Calculated properties

Calculations on a C atom (in CH3; bonded to 3 H, and to 3 Cu of the surface) of reacted CdMe2 (split into CH3Cd (on Cu) and CH3 (on Cu)) on bare Cu(111) (coverage 1.14 per nm²) with PBEsol ΔSCF on r2SCAN+rVV10 geometries (remark: not checked against measurements; other products may be lower) yield a core-level C 1s binding-energy shift (relative to C bonded to 3 H and Cd in gaseous CdMe2, after adding the adsorbate-free surface's work function) of -0.85 eV.
Calculations on Ga migration by the interstitial mechanism in MoSi2 (I4/mmm) with r2SCAN (remark: not checked against measurements) yield an in-plane migration barrier, (001) plane of 0.46 eV and a migration energy for three-dimensional diffusion of 2.83 eV.
Calculations on the reaction Si-O + H2 → Si-H + H-O of one molecule with one Si-O bond in densified amorphous SiO2 (at one 1.62 Å bond picked as typical, with the attacked Si bonded to 4 O, and the leaving O to 2 Si at an angle of 137° to the bond) with r2SCAN on r2SCAN+rVV10 geometries (remark: not checked against measurements; the glass is a bond-switching model) yield an energy of the molecular precursor state relative to the gas-phase molecule plus the empty glass of 0.51 eV.
Calculations on the second transition state in the aqueous cleavage of the Si-N bond of Si(NH2)3-NH2 (a cluster model of silicon nitride) by H3PO4 (2 further explicit waters, etchant at 1 mol/L, associative path; at this point: Si-N breaks) with B3LYP-D4/C-PCM yield a r(Si–N_leaving) of 2.985 Å and an unsigned wavenumber of the imaginary mode of 98 1/cm.
With r2SCAN, we obtain for a hydrogen interstitial in cubic ZnSe (net magnetization 0 μB (q = +1), 1 μB (q = 0)) (remark: a lower electronic state was found; one charge is never the lowest (negative U); from an extrapolated curve; such values missed their lab check) a lattice relaxation energy in charge state 0, starting from the relaxed structure of charge state +1 of 1.12 eV.
With HISS, we obtain for a substitutional chlorine dopant in C (Fd-3m) (net magnetization 2 μB (q = -1), 1 μB (q = -2)) a generalised configuration coordinate offset ΔQ between the -1 and -2 charge states of 0.56 amu^½ Å and a largest shift in atomic position between the relaxed -1 and -2 charge states of 0.07 Å.
Calculations on a rhodium-on-germanium substitution in rutile GeO2 (charge 0, spin 1/2, about D2h symmetry, nucleus: O with 3 Ge at 1.88 to 1.91 Å, 3.93 Å from the atom with the most spin, mean of 8 alike) with PBEsol on HSE06 geometries yield a ¹⁷O A_iso of -0.66 MHz, a ¹⁷O anisotropic hfi parameter (A∥ − a)/2 of -0.79 MHz, a ¹⁷O NQCC of 7.76 MHz and a spin density integrated over the atom's Voronoi cell of 0.004 electrons.
Calculations on a hafnium–hafnium defect pair (Hf(Y)–Hf(Y)) in bixbyite Y2O3 (charge -1, spin 1/2, on the Y site with 6 O at a mean 2.28 Å and the Y site with 6 O at a mean 2.28 Å, about C1 symmetry, nucleus: Hf with 6 O at 2.01 to 2.20 Å, part of the defect, 3.45 Å from the atom with the most spin) with PBEsol on HSE06 geometries yield a spin density integrated over the atom's Voronoi cell of 0.002 electrons.
With CCSD(T)//ωB97X-D3(BJ), we obtain for the gas-phase ligand exchange MoHCl4 + BH3 → MoH2Cl3 + BH2Cl (remark: not checked against measurements) a H(products) − H(reactants) at 298 K of -54.1 kJ mol⁻¹.
With HSE06-D3(BJ) on r2SCAN+rVV10 geometries, we obtain for graphene (free-standing) with a six-atom, single-ring vacancy, plus one Br atom (remark: barely checked against measurements; a lower site may be missing) an adsorption energy at the most favorable site (isolated-atom reference, positive if exothermic) of 4.08 eV, a deepest-site energy referenced to half the gas-phase Br2 energy, negative if favorable of -2.93 eV and an energy of the most stable site referenced to the pristine-sheet adatom of -3.50 eV.
Calculations on the V_Ta–B complex in TaSi2 (P6_222) (nearest neighbors of B: 4 Si) with r2SCAN (remark: rough, from a coarse k-mesh) yield a trace of the relaxation volume tensor of 2.3 Å3.
With PBEsol, we obtain for the band of the rock of CH3 bonded to C (mixed with the C-C stretch of CH3 bonded to C; the 3rd highest in wavenumber of 3 such; 2 modes per cell) at the reacting site before the step O-SiH2(NHtBu)* + H2O → O-SiH2(OH)* + tBuNH2 (earlier: SiH2(NHtBu)2 binds at O-H and loses NHtBu as tBuNH2) on amorphous InGaZnO4 with 6.9 OH per nm² (1.2 nm² cell) (remark: not checked against measurements; one small patch, and a learned potential made the glass) an IR intensity per cell from the dynamic dipole normal to the surface of 0.4 km/mol.
Calculations on Zn on Hf's site near the interface of amorphous HfO2 on amorphous InGaZnO4 (2.6 Å into the amorphous HfO2 from interface 2, at a site bonded to 6 O) with HSE06 (remark: one site in one model; this method missed its lab check) yield an isotropic 17O hyperfine parameter at the most spin-polarized atom in charge state -1 of -44.2 MHz.
With DD-PBE0 on HSE06 geometries, we obtain for a nitrogen–silicon defect pair (N(O)–Si(Al)) in θ-Al2O3 (C2/m) (charge +1, spin 1/2, on the Al site with 4 O at a mean 1.77 Å and the O site with 3 Al at a mean 1.79 Å, about C1 symmetry, nucleus: Si with 3 O at 1.64 to 1.67 Å and 1 N at 1.72 Å, part of the defect, 1.72 Å from the atom with the most spin) a spin density integrated over the atom's Voronoi cell of 0.006 electrons.
Calculations on gaseous AlH3(OH2) (name: aquatrihydridoaluminium) with binary-encounter-Bethe (BEB) theory on G0W0 levels//ωB97X-D3(BJ) (remark: not checked against measurements) yield an electron-impact TICS at 12 eV of 0.500 Å², an electron-impact TICS at 15 eV of 1.64 Å², an electron-impact TICS at 20 eV of 3.38 Å², an electron-impact TICS at 30 eV of 5.55 Å², an electron-impact TICS at 50 eV of 6.94 Å² and an electron-impact TICS at 70 eV of 7.05 Å².
With PBEsol on r2SCAN geometries, we obtain for cobalt diffusion by exchange with a vacancy in RhSi (Pnma) (substitutional on the Rh site, paired with a Rh vacancy, b < a < c setting, chemical potentials limited by the elemental phases or spontaneous vacancy formation, competing compounds neglected) (remark: the same calculation in r2SCAN missed its lab check; an upper bound; diffusion in real samples may be far faster) an activation energy of diffusion with equilibrium vacancies, Rh-rich of 5.81 eV and an activation energy of diffusion with equilibrium vacancies, Si-rich of 4.04 eV.
Calculations on the reaction IrCp(CO)* → Ir(Cp)* + CO* on Ir(100) with harmonic transition-state theory on r2SCAN+rVV10//rev-vdW-DF2 (remark: the same calculation in rev-vdW-DF2 missed its lab check on barriers; an adsorbate's ring lies on the surface, and has nearly left its metal; an earlier saddle may be higher) yield a log10 of the forward rate coefficient in s⁻¹ at 200 °C of 8.6, a log10 of the forward rate coefficient in s⁻¹ at 300 °C of 9.2 and a log10 of the forward rate coefficient in s⁻¹ at 400 °C of 9.6.
With r2SCAN+rVV10//rev-vdW-DF2, we obtain for CH2 adsorbed on Ru(0001) precovered with 1.3 hfac per nm² (1.59 nm² cell, hfac: hexafluoroacetylacetonate) (remark: the same calculation in rev-vdW-DF2 missed its lab check on clean surfaces) a formation energy ΔE_f with respect to gaseous CH4 and H2 of 0.34 eV.
With PBEsol on r2SCAN geometries, we obtain for iron diffusion by exchange with a vacancy in TaB2 (P6/mmm) (Ta-site substitutional–vacancy pair, vacancy also on the Ta site) a μ(Fe) at the transition state of 0 Bohr magnetons.
Calculations on the reactant complex of the gas-phase ligand exchange TaBr5 + SiH2I2 → TaBr4I + SiH2BrI (singlet) with PBE0-D3(BJ)//ωB97X-D3(BJ) (remark: not checked against measurements) yield an enthalpy change from the free reactants at 298 K of -22.4 kJ mol⁻¹.
With r2SCAN ΔSCF, we obtain for a zinc–lithium defect pair (Zn(Ga)–Li(i)) in beta-Ga2O3 (C2/m) (charge 0, on the Ga site with 6 O at 1.94 to 2.07 Å, atom: Li with 4 O at 1.81 to 2.11 Å, 1 Zn at 2.25 Å and 1 Ga at 2.33 Å, part of the defect) (remark: such values missed their lab check, which had only other elements) a Li 1s binding energy minus that of lithium substituting for gallium in charge state -2 of 1.33 eV, an initial-state contribution to the Li 1s core-level shift relative to substitutional Li on the Ga site in charge state -2 of 1.81 eV and a final-state contribution to the Li 1s core-level shift relative to Li on the Ga site in charge state -2 of -0.48 eV.
Calculations on hydrogen transfer from cyclo[CHCHCHCHCHCHCHCH]* to the mixed Al–Cu-terminated η2-CuAl(001) surface (axes b < c < a), giving cyclo[CCHCHCHCHCHCHCH]* + H* with rev-vdW-DF2 (remark: not checked against measurements) yield an energy change of the surface reaction, each species adsorbed on its own of 0.71 eV.
With r2SCAN on HSE06 geometries, we obtain for Mg on Si's site next to Sc on Si's site in 4H-SiC (P63mc) (4H polytype, charge 0, spin 3/2, on the hexagonal site of Si and the quasi-cubic site of Si, about Cs symmetry, nucleus: Si with 4 C at 1.85 to 1.89 Å, 3.49 Å from the atom with the most spin, mean of 2 alike) (remark: the ground state is unsure) a spin density integrated over the atom's Voronoi cell of 0.001 electrons.
Calculations on Pt on Zr's site in ZrC (Fm-3m) (rich limits set by the pure elements or spontaneous vacancies, ignoring other compounds) with r2SCAN (remark: not checked against measurements) yield a dissolution energy of Pt from bulk Pt (Zr-rich) of 4.18 eV and a dissolution energy of Pt from bulk Pt (C-rich) of 3.03 eV.
With r2SCAN, we obtain for an O atom (bonded to 1 In and 2 Ga; 3.10 Å from the defect) at an O vacancy (charge +2; the missing O was bonded to 3 Ga; nearest metals Ga at 1.8 Å, Ga at 2.1 Å, Ga at 2.8 Å, In at 3.1 Å and Ga at 3.5 Å) in amorphous In-Ga oxide (In:Ga = 1:2) (remark: not checked against measurements; a learned potential made the glass; without the cell's charged background, about 0.2 eV higher per unit of positive charge; with the core hole its sign may differ) an initial-state chemical shift of the O 1s binding energy from its mean in the defect-free film of -0.38 eV and an initial-state O 1s core-level binding energy shift relative to the same atom in the defect-free structure of -0.16 eV.
Calculations on interstitial Zn in MgAl2O4 spinel (Fd-3m) with r2SCAN with HSE06 band edges (remark: a lower state may be missing; a charge may not be stable; a further charge may be stable) yield a lower end of the stable charge-state range of -2 e.
With ωB97X-D3(BJ), we obtain for the protolytic elimination of HCl from SnCl2F2 + HF to form SnClF3 in the gas phase a newly formed Sn–F bond distance in product 1 of 1.88 Å, a Mayer bond order of the new Sn-F bond in the first product of 0.90, a Hirshfeld partial charge on the Sn atom of the first product of 0.86 e, a H-Cl distance (new bond, second product) of 1.28 Å and a MBO of the newly formed H–Cl bond in product 2 of 0.99.
Calculations on a tin-on-selenium substitution in paraguanajuatite (Bi2Se3) (6c site, 3-fold coordinated by bismuth, average site–Bi distance 2.85 Å) with r2SCAN+rVV10 (remark: this charge state isn't settled) yield a distance between Sn and its nearest neighbor Se in the +4 charge state of 2.69 Å, an off-center displacement of Sn (charge state +4) of 1.29 Å, a distance between Sn and its nearest neighbor Se in the +3 charge state of 2.72 Å, an off-center displacement of Sn (charge state +3) of 1.25 Å, a distance between Sn and its nearest neighbor Se in the 0 charge state of 2.76 Å and an off-center displacement of Sn (charge state 0) of 0.60 Å.
Calculations on the aqueous cleavage of the Si-N bond of Si(NH2)3-NH2 (a cluster model of silicon nitride) by F⁻ (6 further explicit waters, etchant at 1 mol/L, associative path) with ωB97M-V/SMD//B3LYP-D4 (remark: this method missed its lab check) yield a ΔG(separated reactants → product complex) at 25 °C of -35.8 kJ mol⁻¹.
With DLPNO-CCSD(T)/CBS//B3LYP-D4 plus ωB97M-V/SMD solvation, we obtain for the aqueous cleavage of the Si-H bond in SiH2(NH2)-H (cluster model of H-rich nitride or polysilazane) by HF2⁻ (with 3 extra explicit water molecules and 1 M etchant, via an associative route) (remark: this method missed its lab check; the change with temperature is unreliable; probably overstates the barrier, as another protonated group would leave first) a log10 of the reaction rate per bond in 1/s from the Eyring equation at 80 °C with 1 M etchant of 2.0.
Calculations on a Zn atom (bonded to 4 O; 3.75 Å from the defect) at an O vacancy with one H 4.2 Å away (charge -1; as H on metal; the missing O was bonded to 1 Ga and 3 Zn; the metals nearest to the vacant site are Zn at 1.4 Å, Zn at 1.4 Å, Zn at 1.6 Å, Zn at 3.4 Å and Zn at 3.4 Å) in a-In–Ga–Zn–O with cation ratio In:Ga:Zn = 1:3:6 with LAK on r2SCAN geometries (remark: such values missed their lab check; a learned potential made the glass; metals trap two of the electrons, and in HSE06 such forms are almost never as stable as charge +1) yield a C_Q (e²qQ/h) of ⁶⁷Zn of 21.9 MHz.
With r2SCAN, we obtain for an O atom (bonded to 2 In and 1 Ga; 3.71 Å from the defect) at interstitial H (charge -1; as a hydroxyl; nearest metals Ga at 2.4 Å, In at 2.5 Å, In at 2.7 Å, In at 2.7 Å and In at 2.8 Å) in non-crystalline In-Ga oxide of metal composition In:Ga = 2:1 (remark: such values missed their lab check; a learned potential made the glass; metals trap two of the electrons, and in HSE06 such forms are almost never as stable as charge +1) a ¹⁷O NMR quadrupolar coupling parameter C_Q of -4.32 MHz and a quadrupole asymmetry parameter η of 0.61.